formula, system, theory, remark, EIS relative to isolated DB⁰ + H₂(g) + h⁺ at the Si₀.₅Ge₀.₅ VBM [eV], "energy of the transition structure minus the summed energies of a lone neutral dangling bond, a gas-phase H₂ molecule and a hole at the Si₀.₅Ge₀.₅ VB maximum [eV]", "FS energy vs. bare neutral DB, H₂(g) and a hole at the Si₀.₅Ge₀.₅ VB edge [eV]"
near-interface Ge dangling-bond defect backed by one Ge and two Si at SiO₂ on relaxed Si₀.₅Ge₀.₅(001), "0.9 Å into the Si0.5Ge0.5 from interface 1, total charge +1, reaction: Ge-H + H in a bond of the channel → bare Ge + H2", HSE, one path at one site in one model; this method missed its lab check, -0.37, 0.72, 0.33
"Si dangling bond (backed by one Ge, one O and one Si) near the interface of HfO₂/SiO₂ on Si₀.₅Ge₀.₅(001) strained to Si", "0.4 Å into the Si0.5Ge0.5 from interface 4, the lower (001) face of Si0.5Ge0.5 against SiO2, total charge +1, reaction: Si-H + H in a bond of the channel → bare Si + H2", HSE, one path at one site in one model; this method missed its lab check, -0.26, 0.96, 0.07